First-principles data

Q: What does r2SCAN with HSE06 band edges give for Pd at the Si position (PdSi) in alpha-Si3N4 (on the 6c site with 4 N neighbours at a mean 1.74 Å, with the pure elements as reservoirs) (remark: not checked against measurements)?
A: The E_form (EF at midgap) is 7.67 eV and the favored charge state for the Fermi level at the gap center is -1 e.

Q: What does DD-r2SCAN give for S on Si's site in 4H-SiC in P63mc (on the quasi-cubic site of Si, net spin 0 μB at charge 0 and 1 μB at charge -1, in a metastable form at charge 0) (remark: such values missed their lab check)?
A: The relaxation energy in charge state 0, from the equilibrium geometry of charge state -1 is 0.54 eV, the Huang-Rhys parameter for charge state 0, from the relaxed geometry of charge state -1 is 6.8, the 1D effective phonon energy ħΩ, charge 0, 0/-1 CCD is 76 meV, the relaxation energy in charge state -1, from the equilibrium geometry of charge state 0 is 0.50 eV, the Huang-Rhys parameter for charge state -1, from the relaxed geometry of charge state 0 is 6.8 and the 1D effective phonon energy ħΩ, charge -1, 0/-1 CCD is 68 meV.

Q: What does optB88-vdW//r2SCAN+rVV10 give for the reaction MoF6 → MoF5* + F* on clean amorphous Al2O3 (1.11 nm² cell) (remark: not checked against measurements; one patch of a glass that a learned potential made)?
A: The energy change of reaction from isolated reactants to adsorbed products is -2.40 eV.

Task: estimate the r2SCAN ΔSCF on r2SCAN+rVV10 geometries result for a C atom (bonded to H, 2 C and Co; one of 5 alike) of intact adsorbed CoCp(CO)2 on pristine NiAl(110) (coverage 1.08 per nm²) (remark: its lab check passed, but had no case like this).
Answer: BE(C 1s) relative to the Fermi edge with single-line experimental calibration 284.39 eV